{"formula": "Ge2Bi2S2Te3", "sg": "R3m", "case": "As substituting for Te (next to 3 Ge), 16.7% As", "xc": "HSE06", "calculated gap between filled and empty levels [eV]": 0.000}